Simulation summary

compound; space group; system; functional; mean transverse strain [%]
WMo2CrN4; P3m1; -3% uniaxial strain along [0001]; PBEsol; 0.837
α-MnTe; P63/mmc; uniaxial strain ε = +1% along [1-100]; PBE; -0.294
RbAgAu6S4; Cm; +1% uniaxial strain along [010]; PBE; -0.240
AlGaIn2O6; R3; uniaxial strain ε = +1.5% along [11-20]; PBEsol; -0.460